Simulation summary

Q: What does PBE+D3(BJ) give for a neutral Al interstitial in CuAu-ordered GaAlAs2 (P-4m2) (32-atom cell, from the pure elements) (remark: doubtful: it includes the strain energy of another functional's geometry)?
A: The defect formation energy is 2.75 eV.

Task: estimate the r2SCAN+rVV10 result for a neutral N monovacancy (site 2 of 2) in β-Sn<sub>3</sub>N<sub>4</sub> (in the nitrogen-rich limit, using a cell of 28 atoms) (remark: doubtful: it includes the strain energy of another functional's geometry).
Answer: defect formation energy 1.58 eV

Q: What does PBE give for a neutral Mg-on-Cd antisite (site 3 of 4) in MgCd4Se5 (Cm) (30-atom cell, from the pure elements)?
A: The defect formation energy is -1.25 eV.

Task: estimate the PBE+D3(BJ) result for neutral antisite Zn on the Se sublattice in zinc-blende ZnSe (in the zinc-rich limit, using a cell of 32 atoms) (remark: doubtful: it includes the strain energy of another functional's geometry).
Answer: defect formation energy 4.82 eV

Q: What does PBE give for a neutral Ge vacancy (site 2 of 2) in SnGe2SiO8 (Pmmm) (36-atom cell, from the pure elements)?
A: The defect formation energy is 10.67 eV.

Task: estimate the PBE+D3 result for the neutral Ge self-interstitial in Ge<sub>3</sub>N<sub>4</sub> (#220) (in the nitrogen-rich limit, using a cell of 28 atoms) (remark: doubtful: it includes the strain energy of another functional's geometry).
Answer: defect formation energy 7.29 eV

Task: estimate the revPBE result for a neutral Mg monovacancy (site 2 of 2) in ScLuMg<sub>6</sub> (#187) (supercell size: 24 atoms, reference: pure elements) (remark: doubtful: it includes the strain energy of another functional's geometry).
Answer: defect formation energy 1.35 eV

Task: estimate the r2SCAN result for neutral H at an interstitial site in Ti<sub>8</sub>Si<sub>7</sub>Ge (#12) (supercell size: 32 atoms, reference: pure elements) (remark: doubtful: it includes the strain energy of another functional's geometry).
Answer: defect formation energy 0.70 eV

Q: What does PBEsol give for a neutral S vacancy in Al2CS (R3m) (under -2% of biaxial strain in the (0001) plane (on the ordered crystal's own axes), 28-atom cell, from the pure elements) (remark: doubtful: it includes the strain energy of another functional's geometry)?
A: The defect formation energy is 3.08 eV.

Task: estimate the PET-OMat-S (machine-learned potential) result for a neutral Nb monovacancy in A15 AlNb<sub>3</sub> (in the aluminum-rich limit, using a cell of 32 atoms).
Answer: defect formation energy 2.09 eV

Task: estimate the LDA result for a neutral Si vacancy (site 3 of 3) in open-framework Si (Si24) (Cmcm) (60-atom cell, from the pure elements) (remark: doubtful: it includes the strain energy of another functional's geometry).
Answer: defect formation energy 3.39 eV

Task: estimate the PBEsol result for a neutral Pt vacancy in Pt2AgZn (Pmmm) (under +1% of biaxial strain in the (100) plane ({100} on the underlying tetragonal axes), 32-atom cell, from the pure elements).
Answer: defect formation energy 1.28 eV